wurtzite ZnO (P63mc), Re on Zn's site, charge +2, spin 3/2, about Cs symmetry, nucleus: Zn with 4 O at 1.90 to 2.15 Å, 3.02 Å from the atom with the most spin by PBEsol on HSE06 geometries (remark: another electronic state than HSE06's; the isotropic part lacks core polarization) -> ⁶⁷Zn isotropic hyperfine interaction A_iso 10.9 MHz, ⁶⁷Zn anisotropic hyperfine constant b (A∥ = a + 2b) 0.18 MHz
Hf0.25Zr0.75O2 (polar orthorhombic Pca2₁) doped with Mg on 3.12% of the cation sublattice and charge-balanced by vacancies on 1.56% of O sites, zero stress, single Zr24Hf7MgO63 SQS, lowest-energy unconstrained switching path found, 32 f.u. reversed by DFT-r2SCAN (remark: not checked against measurements; its saddle is one of uniform reversal) -> energy barrier to polarisation reversal, ΔE_b 35.5 meV per formula unit
amorphous Ga-Zn oxide (Ga:Zn = 1:1), Ga atom (bonded to 4 O at 1.82 to 1.92 Å), defect-free, quenched sample 5 by LAK on r²SCAN geometries (remark: such values missed their lab check; a learned potential made the glass) -> ⁷¹Ga NMR quadrupolar coupling parameter C_Q 12.7 MHz
alpha-alumina (R-3c), Cl–Ca defect pair (Cl_O–Ca_Al), charge 0, atom: Ca with 6 O at 2.02 to 2.85 Å and 1 Cl at 2.49 Å, part of the defect by r²SCAN ΔSCF (remark: such values missed their lab check, which had only other elements) -> Ca 2p binding energy minus that of calcium substituting for aluminum in charge state -1 0.73 eV, initial-state contribution to the Ca 2p core-level shift relative to substitutional Ca on the Al site in charge state -1 0.88 eV, core-hole screening contribution to the Ca 2p binding-energy shift with respect to substitutional Ca_Al with charge -1 -0.15 eV
Ge–H oxidation reaction of GeH2(GeH3)-H (a model cluster for germanium) with the ClO⁻ ion in aqueous solution, microsolvated by 3 additional waters, 1 mol/L etchant, concerted oxidation by B3LYP-D4/C-PCM (remark: this method missed its lab check; B3LYP-D4 and ωB97M-V disagree, so the saddle may be misplaced; only the oxidant's O transfer was searched, and its Cl transfer may be much faster; ωB97M-V's barriers for Ge and SiGe are far above those from measured etch rates) -> Gibbs free energy increase at 25 °C between the two points that define the ωB97M-V barrier 96.2 kJ mol⁻¹
interstitial O near the orthorhombic Hf0.5Zr0.5O2(100)/amorphous Al2O3 interface, 4.1 Å into the amorphous Al2O3 from interface 1, bonded to 3 Al at charge 0, bonded to 3 Al at charge -2, Fermi level at the VBM of orthorhombic Hf0.5Zr0.5O2, against O2 molecules by HISS (remark: one site in one model; not checked against measurements) -> formation energy for a defect charge of -2 6.55 eV
RuCl4 adsorbed on Ru(0001) already carrying 5.9 Cl adatoms per square nanometre, cell cross-section 1.02 nm^2 by RPBE//rev-vdW-DF2 (remark: the same calculation in rev-vdW-DF2 missed its lab check on clean surfaces; an adsorbed state may be short-lived) -> E_ads (negative if bound) -0.40 eV
wurtzite GaN (P63mc), Be on Ga's site next to Fe on Ga's site, charge -1, spin 5/2, about C1 symmetry, nucleus: N with 3 Ga at 1.94 to 1.95 Å and 1 Fe at 1.98 Å, 1.98 Å from the atom with the most spin by DFT-HSE06 -> spin-up minus spin-down p occupation in the atom's PAW sphere 0.095 electrons
HZO (Pc), Ge replacing Hf, total magnetic moment 1 μB for q = +1 and 0 μB for q = 0 by DFT-HSE06 -> offset ΔQ of the potential energy curve minima for charge states +1 and 0 3.54 amu^½ Å, largest single-atom relaxation between charge states +1 and 0 0.24 Å
cubic BN (F-43m) with Si on 6.25% of the B sites (5.3×10²¹ cm⁻³), periodic array of neutral dopants, at the undoped r2SCAN lattice, no spin-orbit coupling by DFT-r2SCAN (remark: not checked against measurements; the Fermi level is uncertain) -> ε_F − ε_c 1.175 eV
polar orthorhombic (Pca21) Hf0.5Zr0.5O2 with Y on 12.5% of the cation sites and compensating vacancies on 3.12% of the O sites, clamped to the polar phase's (111) plane at -2% biaxial strain, in its own lowest orientation, one quasi-random Hf14Zr14Y4O62 cell by r²SCAN+rVV10 -> average volume per cation 33.61 Å^3, (σ_xx + σ_yy)/2 with z along the plane normal, tensile positive -6.0 GPa
β-Si3N4(0001) surface terminated with 6.0 NH2 and 6.0 NH per nm², gain peak (mostly the umbrella of CH3 bonded to C) in the infrared difference spectrum (after less before, reacting groups only, field normal to the surface, 20 cm-1 line width) of the step N-H* + Mo(NtBu)2(NMe2)2 → N-Mo(NtBu)2(NMe2)* + HNMe2, supercell cross-section 1.5 nm² by r²SCAN+rVV10 (remark: not checked against measurements; the product may have lower forms) -> infrared intensity per cell of a single line as high as the gain peak 9.9 km/mol
substitutional Be on the Mo site in amorphous Mo2C, site average by DFT-r2SCAN (remark: not checked against measurements; a learned potential made the glass) -> substitution energy relative to bulk Be and bulk Mo 0.25 eV
monoclinic (P21/c) ZrO2 with N on 3.12% of the anion sites and Cl on 3.12% of the anion sites, stress-free, Zr32O60N2Cl2 cell by DFT (LDA) (remark: not checked against measurements) -> direction-averaged optical permittivity 5.49
trigonal ditungsten carbide (P-31m), Cl diffusing interstitially, direction of minimum diffusion coefficient: [001] by r²SCAN + harmonic transition-state theory (remark: not checked against measurements; the barrier for three-dimensional diffusion is at rougher settings; most of the impurity would be trapped at vacancies, so a measured diffusivity would be lower; reaching this path from the most stable site may cost more) -> base-10 logarithm of the diffusivity D (m²/s) at 100 °C -35.0, base-10 logarithm of the diffusivity D (m²/s) at 400 °C -21.8, base-10 logarithm of the diffusivity D (m²/s) at 800 °C -15.7, diffusion activation energy Q (from the slope of the Arrhenius plot at 400 °C) 2.19 eV, log₁₀ of the diffusivity prefactor in m²/s at 400 °C -5.4
Zn2SnO4 (P4122), P on Sn's site by DFT-HSE06 -> nearest-neighbour P–O distance, charge state +1 1.70 Å, Δr(P) from the lattice site, q = +1 0.04 Å